harmonic transition-state theory on optB88-vdW//rev-vdW-DF2 gives the reaction SiBr3N(CH3)2* → SiBr2N(CH3)2* + Br* on Si-terminated ZrSi2(021) (axes c < a < b) (remark: the same calculation in rev-vdW-DF2 missed its lab check on barriers) a log10 of the forward rate constant in s⁻¹ at 200 °C of 9.6, a log10 of the forward rate constant in s⁻¹ at 300 °C of 10.1, a log10 of the forward rate constant in s⁻¹ at 400 °C of 10.4, a log10 of the backward rate constant in site⁻¹ s⁻¹ at 300 °C and unit coverages of -3.7 and a reactive sticking coefficient at 300 °C (log10) of -0.7.
harmonic transition-state theory on optB88-vdW//rev-vdW-DF2 predicts that the splitting of Al(CH3)F* into AlF* and CH3* on the NiAl(100) surface with aluminum as the outermost layer (remark: the same calculation in rev-vdW-DF2 missed its lab check on barriers) has a log10 of the forward rate constant in s⁻¹ at 200 °C of 6.7, a log10 of the forward rate constant in s⁻¹ at 300 °C of 7.7, a log10 of the forward rate constant in s⁻¹ at 400 °C of 8.4 and a log10 of the backward rate constant in site⁻¹ s⁻¹ at 300 °C and unit coverages of 4.6.
harmonic transition-state theory on RPBE//rev-vdW-DF2 gives the surface step Al(C2H5)3* → Al(C2H5)2* + C2H5* on Al-terminated ZrAl3(110) with the D0₂₃ structure (remark: it probably has a faster way to split; the saddle is mainly another motion than the bond's breaking; a reactant or product has no intact minimum; further bonds break past the saddle) a log10 of the forward rate constant in s⁻¹ at 200 °C of 12.2, a log10 of the forward rate constant in s⁻¹ at 300 °C of 12.3, a log10 of the forward rate constant in s⁻¹ at 400 °C of 12.4 and a reactive sticking coefficient at 300 °C (log10) of -6.7.
harmonic transition-state theory on optB88-vdW//rev-vdW-DF2 gives HCOOH* → CHOH* + O* on Ru(0001) with 1.3 nm⁻² of preadsorbed 1,3-cyclohexadiene (1.59 nm² cell, chd: 1,3-cyclohexadiene) (remark: the same calculation in rev-vdW-DF2 missed its lab check on clean surfaces' barriers; the search may have missed a lower arrangement of the layer) a log10 of the forward rate constant in s⁻¹ at 200 °C of 5.3, a log10 of the forward rate constant in s⁻¹ at 300 °C of 6.5 and a log10 of the forward rate constant in s⁻¹ at 400 °C of 7.4.
harmonic transition-state theory on RPBE//rev-vdW-DF2 predicts that the surface reaction Si3H8(a) → SiH3SiH2(a) + SiH3(a) on Si-terminated CoSi2(111) with Co preadsorbed at 5.4 atoms nm⁻² (1.12 nm² cell) (remark: a pose with a barely broken bond is lower; an adsorbed state may be short-lived; it may split as it lands; the program warned about an electronic state; the path may rise further; only an estimate, as no saddle converged) has a log10 of the forward rate constant in s⁻¹ at 200 °C of 8.7, a log10 of the forward rate constant in s⁻¹ at 300 °C of 9.5 and a log10 of the forward rate constant in s⁻¹ at 400 °C of 10.0.
harmonic transition-state theory on optB88-vdW//rev-vdW-DF2 gives CoCl2* dissociation to CoCl* and Cl* on the Al/Co-terminated CoAl(110) surface at a preadsorbed CH3 coverage of 6.6 nm⁻² (0.91 nm² cell) (remark: the same calculation in rev-vdW-DF2 missed its lab check on clean surfaces' barriers; the layer rearranges into a higher form than its reference, and a lower one may exist) a log10 of the forward rate constant in s⁻¹ at 200 °C of 6.1, a log10 of the forward rate constant in s⁻¹ at 300 °C of 7.2 and a log10 of the forward rate constant in s⁻¹ at 400 °C of 8.0.
harmonic transition-state theory on rev-vdW-DF2 predicts that the reaction Rh(CH2CHCH2)(CO)2* → Rh(CO)2* + CH2CHCH2* on Si-terminated MnP-type RhSi(011) (axes b < a < c) precovered with 3.8 N(CH3)2 per nm² (1.58 nm² cell) (remark: this method missed its lab check on clean surfaces' barriers; the saddle is mainly another motion than the bond's breaking; may be too fast, as any rise to the separated fragments isn't counted) has a log10 of the forward rate constant in s⁻¹ at 200 °C of 6.8, a log10 of the forward rate constant in s⁻¹ at 300 °C of 8.1, a log10 of the forward rate constant in s⁻¹ at 400 °C of 9.0 and a base-10 logarithm of the reaction probability per incident gas molecule at 300 °C, if not blocked by the layer of 0.0.
harmonic transition-state theory on RPBE//rev-vdW-DF2 predicts that the reaction H2O* + I* → HI* + OH* on Sc/Si-terminated ScSi(010) (axes c < a < b) has a log10 of the forward reaction rate per site in s⁻¹ at unit coverages and 200 °C of -0.6, a log10 of the forward reaction rate per site in s⁻¹ at unit coverages and 300 °C of 1.5, a log10 of the forward reaction rate per site in s⁻¹ at unit coverages and 400 °C of 3.0 and a log10 of the backward rate constant in site⁻¹ s⁻¹ at 300 °C and unit coverages of 11.6.
harmonic transition-state theory on RPBE//rev-vdW-DF2 gives the conversion of adsorbed AlH(CH3)2 and adsorbed RuCl4 into adsorbed AlH(CH3)2Cl and adsorbed RuCl3 on Al/Ru-terminated RuAl(110) (remark: close to its periodic image, so may depend on the cell's size; the barrier may be too low, as DFT didn't follow the whole path) a log10 of the forward reaction rate per site in s⁻¹ at unit coverages and 200 °C of -1.0, a log10 of the forward reaction rate per site in s⁻¹ at unit coverages and 300 °C of 1.4, a log10 of the forward reaction rate per site in s⁻¹ at unit coverages and 400 °C of 3.1 and a log10 of the backward rate constant in site⁻¹ s⁻¹ at 300 °C and unit coverages of 9.8.
harmonic transition-state theory on RPBE//rev-vdW-DF2 predicts that the reaction Rh(MeCp)(chd)* → Rh(chd)* + (MeCp)* on Rh(211) (chd: 1,3-cyclohexadiene) (remark: an adsorbate's ring lies on the surface, and has nearly left its metal; no saddle, as the path falls straight to the products) has a log10 of the forward rate constant in s⁻¹ at 200 °C of 13.0, a log10 of the forward rate constant in s⁻¹ at 300 °C of 13.1 and a log10 of the forward rate constant in s⁻¹ at 400 °C of 13.1.
harmonic transition-state theory on optB88-vdW//rev-vdW-DF2 gives the reaction Al(iPr-amd)(CH3)2* → Al(iPr-amd)(CH3)* + CH3* on Al/Cu-terminated η2-CuAl(001) (axes b < c < a) (iPr-amd: N,N'-diisopropylacetamidinate) (remark: the same calculation in rev-vdW-DF2 missed its lab check on barriers) a log10 of the forward rate constant in s⁻¹ at 200 °C of 11.9, a log10 of the forward rate constant in s⁻¹ at 300 °C of 12.4, a log10 of the forward rate constant in s⁻¹ at 400 °C of 12.8, a log10 of the backward rate constant in site⁻¹ s⁻¹ at 300 °C and unit coverages of 3.4 and a reactive sticking coefficient at 300 °C (log10) of 0.0.
harmonic transition-state theory on optB88-vdW//rev-vdW-DF2 gives the reaction HCOOH* → HCO* + OH* on Ir(111) precovered with 1.9 (MeCp) per nm² (1.61 nm² cell) (remark: the same calculation in rev-vdW-DF2 missed its lab check on clean surfaces' barriers) a log10 of the forward rate constant in s⁻¹ at 200 °C of 8.4, a log10 of the forward rate constant in s⁻¹ at 300 °C of 8.9, a log10 of the forward rate constant in s⁻¹ at 400 °C of 9.3 and a log10 of the backward rate constant in site⁻¹ s⁻¹ at 300 °C and unit coverages of 8.9.
harmonic transition-state theory on r2SCAN+rVV10//rev-vdW-DF2 predicts that the reaction Co(CO)4* → Co(CO)3* + CO* on Co/Si-terminated CoSi(100) precovered with 13.7 Si per nm² (1.17 nm² cell) (remark: the same calculation in rev-vdW-DF2 missed its lab check on clean surfaces' barriers; the surface itself rearranges; the saddle has no imaginary mode on a rigid slab; the slab's lower magnetic state isn't used; may be too fast, as any rise to the separated fragments isn't counted) has a log10 of the forward rate constant in s⁻¹ at 200 °C of 9.5, a log10 of the forward rate constant in s⁻¹ at 300 °C of 10.1 and a log10 of the forward rate constant in s⁻¹ at 400 °C of 10.4.
harmonic transition-state theory on optB88-vdW//rev-vdW-DF2 predicts that the loss of one N atom from adsorbed N2O to the Mo(110) surface, leaving NO* and N*, at a C6H6 precoverage of 1.7 per nm² (1.75 nm² cell) (remark: the same calculation in rev-vdW-DF2 missed its lab check on clean surfaces' barriers; an adsorbed state may be short-lived; it may split as it lands; the barrier may be too high, as the path starts above the reactants' lowest state; the layer rearranges into a higher form than its reference, and a lower one may exist; a lower path, on which other bonds change too, may exist) has a log10 of the forward rate constant in s⁻¹ at 200 °C of 5.4, a log10 of the forward rate constant in s⁻¹ at 300 °C of 6.8 and a log10 of the forward rate constant in s⁻¹ at 400 °C of 7.8.
harmonic transition-state theory on optB88-vdW//rev-vdW-DF2 gives the reaction Ni(CH2CHCH2)2* → Ni(CH2CHCH2)* + CH2CHCH2* on Si-terminated NiSi2(111) precovered with 5.2 I per nm² (1.15 nm² cell) (remark: the same calculation in rev-vdW-DF2 missed its lab check on clean surfaces' barriers; may be too fast, as any rise to the separated fragments isn't counted) a log10 of the forward rate constant in s⁻¹ at 200 °C of 11.8, a log10 of the forward rate constant in s⁻¹ at 300 °C of 12.1, a log10 of the forward rate constant in s⁻¹ at 400 °C of 12.3 and a base-10 logarithm of the reaction probability per incident gas molecule at 300 °C, if not blocked by the layer of 0.0.
harmonic transition-state theory on RPBE//rev-vdW-DF2 predicts that the reaction Cu(P(CH3)3)(Cp)* → Cu(cyclo[CCHCHCHCH])(P(CH3)3)* + H* on Al-terminated θ-CuAl2(001) precovered with 16.4 H per nm² (1.83 nm² cell) (remark: the surface itself rearranges; the layer rearranges into a higher form than its reference, and a lower one may exist; may include a further rebuilding of the surface; may be too fast, as any rise to the separated fragments isn't counted; the reactant is unbound in this method, so this means little) has a log10 of the forward rate constant in s⁻¹ at 200 °C of -0.7, a log10 of the forward rate constant in s⁻¹ at 300 °C of 1.9 and a log10 of the forward rate constant in s⁻¹ at 400 °C of 3.7.
harmonic transition-state theory on r2SCAN+rVV10//rev-vdW-DF2 gives the reaction CH3NH2* → CH3NH* + H* on Mo/Si-terminated tetragonal MoSi2(110) (remark: the same calculation in rev-vdW-DF2 missed its lab check on barriers) a log10 of the forward rate constant in s⁻¹ at 200 °C of -1.3, a log10 of the forward rate constant in s⁻¹ at 300 °C of 1.2, a log10 of the forward rate constant in s⁻¹ at 400 °C of 3.0, a log10 of the backward rate constant in site⁻¹ s⁻¹ at 300 °C and unit coverages of 1.9 and a reactive sticking coefficient at 300 °C (log10) of -3.6.
harmonic transition-state theory on r2SCAN+rVV10//rev-vdW-DF2 predicts that the reaction HfCpCl2* → HfCpCl* + Cl* on Si-terminated HfSi(210) (axes b < c < a) (remark: the same calculation in rev-vdW-DF2 missed its lab check on barriers) has a log10 of the forward rate constant in s⁻¹ at 200 °C of 5.2, a log10 of the forward rate constant in s⁻¹ at 300 °C of 6.5 and a log10 of the forward rate constant in s⁻¹ at 400 °C of 7.4.
harmonic transition-state theory on optB88-vdW//rev-vdW-DF2 gives the surface step NbF5* + H* → NbF4* + HF* on the Si-terminated NbSi2(10-12) surface carrying 9.8 preadsorbed H per nm² (1.53 nm² cell) (remark: the same calculation in rev-vdW-DF2 missed its lab check on clean surfaces' barriers; it may split as it lands; the surface itself rearranges; the layer rearranges into a higher form than its reference, and a lower one may exist; the barrier may be too low, as DFT didn't follow the whole path; DFT didn't follow the whole path; may be too fast, as any rise to the separated fragments isn't counted) a log10 of the forward reaction rate per site in s⁻¹ at unit coverages and 200 °C of -6.1, a log10 of the forward reaction rate per site in s⁻¹ at unit coverages and 300 °C of -2.7 and a log10 of the forward reaction rate per site in s⁻¹ at unit coverages and 400 °C of -0.3.
harmonic transition-state theory on RPBE//rev-vdW-DF2 gives the reaction Hf(N(CH3)2)3(NH)* → Hf(N(CH3)2)2(NH)* + N(CH3)2* on Hf/N-terminated HfN(100) a log10 of the forward rate constant in s⁻¹ at 200 °C of 2.8, a log10 of the forward rate constant in s⁻¹ at 300 °C of 4.6, a log10 of the forward rate constant in s⁻¹ at 400 °C of 5.8 and a log10 of the backward rate constant in site⁻¹ s⁻¹ at 300 °C and unit coverages of 8.6.
harmonic transition-state theory on RPBE//rev-vdW-DF2 gives SiH2Cl2(ads) → SiH2Cl(ads) + Cl(ads) over O-precovered (12.3 per nm²) Ru/Si-terminated RuSi(110) of the CsCl type (0.97 nm² cell) (remark: the surface itself rearranges; it may split as it lands; the layer has a lower arrangement that the search missed; the layer rearranges into a higher form than its reference, and a lower one may exist; the search may have missed a lower arrangement of the layer; may include a further rebuilding of the surface; only an estimate, as no saddle converged; the reactant is unbound in this method, so this means little) a log10 of the forward rate constant in s⁻¹ at 200 °C of -17.0, a log10 of the forward rate constant in s⁻¹ at 300 °C of -12.0 and a log10 of the forward rate constant in s⁻¹ at 400 °C of -8.4.
harmonic transition-state theory on RPBE//rev-vdW-DF2 gives the reaction Ni(dmap)2* + H* → Ni(dmap)* + Hdmap* on Ni/Si-terminated NiSi(111) precovered with 2.6 H per nm² (1.54 nm² cell, Hdmap: 1-dimethylamino-2-propanol, dmap: 1-dimethylamino-2-propoxide) (remark: the layer rearranges into a higher form than its reference, and a lower one may exist; the barrier may be far too high, as the path may not begin at the reactant's lowest pose; the barrier may be too low, as DFT didn't follow the whole path; may be too fast, as any rise to the separated fragments isn't counted) a log10 of the forward reaction rate per site in s⁻¹ at unit coverages and 200 °C of -14.2, a log10 of the forward reaction rate per site in s⁻¹ at unit coverages and 300 °C of -9.4 and a log10 of the forward reaction rate per site in s⁻¹ at unit coverages and 400 °C of -6.1.
harmonic transition-state theory on rev-vdW-DF2 predicts that the reaction Pt(MeCp)* → Pt(cyclo[C(CH2)CHCHCHCH])* + H* on Pt(111) (remark: this method missed its lab check on barriers; the barrier may be too low, as DFT didn't follow the whole path) has a log10 of the forward rate constant in s⁻¹ at 200 °C of 5.3, a log10 of the forward rate constant in s⁻¹ at 300 °C of 6.5 and a log10 of the forward rate constant in s⁻¹ at 400 °C of 7.4.
harmonic transition-state theory on r2SCAN+rVV10//rev-vdW-DF2 predicts that H transfer from H2O2* to dmap*, giving Hdmap* and OOH*, on Ni(111) (Hdmap: 1-dimethylamino-2-propanol, dmap: 1-dimethylamino-2-propoxide) (remark: the same calculation in rev-vdW-DF2 missed its lab check on barriers; close to its periodic image, so may depend on the cell's size; no saddle was found on the path; a reactant or product has no intact minimum; further bonds break past the saddle) has a log10 of the forward reaction rate per site in s⁻¹ at unit coverages and 200 °C of 9.5, a log10 of the forward reaction rate per site in s⁻¹ at unit coverages and 300 °C of 10.1 and a log10 of the forward reaction rate per site in s⁻¹ at unit coverages and 400 °C of 10.5.